Computed values

Cu (Fm3̄m), interstitial He atom, ground-state configuration, He adjacent to 4 Cu by DFT-r2SCAN => He vibrational energy ħω (lowest of three modes, frozen host lattice) 58 meV, He LVM energy (middle of 3 modes, fixed host) 58 meV, vibrational quantum hν of He in a rigid host (stiffest of three modes) 58 meV
Rh (Fm3̄m), He interstitial migration, He in 4-fold Rh coordination at the rate-determining saddle point for three-dimensional diffusion by DFT-r2SCAN => lower vibrational energy ħω of He perpendicular to the migration path (host atoms fixed) 52 meV, ħω of He (stiffer of two modes perpendicular to the path, fixed host) 52 meV